* ZnMn(BO3)2 (R-3): r²SCAN+rVV10 magnetic moment per atom 0.00 μB/atom
* CsSc3Te5 (C2/m): r²SCAN+rVV10 magnetic moment per atom 0.00 μB/atom
* La4Ni3O9 (Cmc21): r²SCAN+U magnetic moment per atom 0.00 μB/atom
* Li2PbW3O12 (P2/c): r²SCAN+U magnetic moment per atom 0.00 μB/atom